Calculated properties

rutile GeO2 [P42/mnm], Co on Ge's site, charge -2, spin 3/2, about D2h symmetry, nucleus: Co with 6 O at 2.01 Å, part of the defect and with the most spin | HSE06 hybrid DFT (remark: transition-metal guests' couplings missed their lab check; the orbital term is left out, and may be large) | ⁵⁹Co Fermi contact coupling constant -171 MHz | ⁵⁹Co dipolar hyperfine term A_dip (A∥ = A_iso + 2A_dip) -32.8 MHz
tetragonal HfSiO₄ (hafnium(IV) silicate) [I4₁/amd, no. 141], Co on the Hf site, charge -3, spin 1, about C2v symmetry, nucleus: Co with 6 O at 2.15 to 2.28 Å, part of the defect and with the most spin | DD-PBE0 on HSE06 geometries (remark: transition-metal guests' couplings missed their lab check; the orbital term is left out, and may be large) | ⁵⁹Co Fermi contact coupling constant -199 MHz | ⁵⁹Co dipolar hyperfine term A_dip (A∥ = A_iso + 2A_dip) 17.0 MHz
diamond-cubic germanium [Fd3̄m, no. 227], Co interstitial, at the measured lattice, charge +1, spin 1, about Td symmetry, nucleus: Co with 10 Ge at 2.52 to 2.85 Å, part of the defect and with the most spin | r2SCAN on HSE06 geometries (remark: transition-metal guests' couplings missed their lab check; the orbital term is left out, and may be large; in a test radical the isotropic part was over 25% off the all-electron value) | ⁵⁹Co Fermi contact coupling constant -73.9 MHz | ⁵⁹Co dipolar hyperfine term A_dip (A∥ = A_iso + 2A_dip) 0.00 MHz